According to r2SCAN, Ti on the Si site in Si2N2O (disilicon dinitride oxide) (Cmc21, No. 36) (defect charge of 0) (remark: such values missed their lab check) has an initial-state O 1s binding-energy shift from the perfect crystal (one atom 1.8 Å from the defect's centre) of -0.18 eV, an initial-state N 1s binding-energy shift from the perfect crystal (mean over 2 atoms 1.9 Å from the defect's centre, the lower in value of 2 sorts there) of -0.19 eV, an initial-state N 1s binding-energy shift from the perfect crystal (one atom 1.9 Å from the defect's centre, the higher in value of 2 sorts there) of -0.10 eV, an initial-state N 1s binding-energy shift from the perfect crystal (one atom 3.2 Å from the defect's centre, the lower in value of 2 sorts there) of 0.07 eV, an initial-state N 1s binding-energy shift from the perfect crystal (one atom 3.2 Å from the defect's centre, the higher in value of 2 sorts there) of 0.13 eV and an initial-state O 1s binding-energy shift from the perfect crystal (one atom 3.3 Å from the defect's centre) of 0.05 eV.
At the transition-state theory on RPBE with PBEsol's prefactor level, a single W atom adsorbed at the B step edge (triangular microfacet) of Rh(111) (remark: the same calculation in r2SCAN+rVV10 missed its lab check on barriers; the adatom is metastable, as it's lower once it enters or rearranges the surface) shows a rate per path of descending the step by a hop (25 °C) of 0.0012 s⁻¹, a rate per path of descending the step by a hop (100 °C) of 1.5 s⁻¹, a rate per path of descending the step by a hop (250 °C) of 5100 s⁻¹ and a rate per path of descending the step by a hop (400 °C) of 460000 s⁻¹.
According to r²SCAN+rVV10, the reaction C3H9Si* + H2O → C3H10OSi + H* at a full inhibitor layer of (dimethylamino)trimethylsilane (bound by SiMe3(NMe2) + H* → SiC3H9* + C2H7N; 3.4 per nm²) on amorphous TiO2 with 4.1 OH per nm² (1.46 nm² cell) (remark: this method missed its lab check on layers' densities and losses; one patch of a glass that a learned potential made) has an activation barrier (from the adsorbed state) of 1.27 eV, a transition-state energy (relative to the separated reactants) of 0.80 eV, a reaction energy (from the separated reactants to the adsorbed products) of -0.39 eV, a reaction energy (from the separated reactants to the separated products) of 0.58 eV and a desorption energy of the gaseous product of 0.97 eV.
According to r²SCAN+rVV10, the clean p(2×2)-reconstructed Ge(100) surface with asymmetric (buckled) dimers after uptake of 3.1 O atoms/nm² (simulation cell with a 1.28 nm² cross-section parallel to the surface) (remark: a rebuilt layer, which a real surface needn't reach) has a mean Bader charge before the modification (lifted surface Ge bonded to 3 O of the added atoms) of 0.03 e and a mean Bader charge after the modification (lifted surface Ge bonded to 3 O of the added atoms) of 1.33 e.
At the PBE0-D3(BJ)//ωB97X-D3(BJ) level, the splitting of a free [AlH3]2 molecule into two separate AlH3 monomers (remark: not checked against measurements) shows a bond dissociation energy at 0 K of 1.54 eV.
At the B2GP-PLYP-D3(BJ)//ωB97X-D3(BJ) level, dissociative ionization of gaseous GeCl2(OH) by electron impact to give GeCl2 + OH⁺ + 2 e⁻ (remark: not checked against measurements) shows a thermochemical threshold energy at 0 K of 15.14 eV.
At the optB88-vdW//rev-vdW-DF2 level, the reaction Si2* → 2 Si* on Al-terminated Al3Ta(110) (remark: not checked against measurements) shows a reaction energy (each species adsorbed separately) of 0.72 eV.
At the r²SCAN+rVV10 level, Si-Sn co-doped m-HfO2 (P21/c), 3.12 cat% Si and 3.12 cat% Sn (zero external stress, random alloy modelled by one Hf30SiSnO64 SQS) shows an effective coordination number of O of 3.3 and a mean bond length of O of 2.102 Å.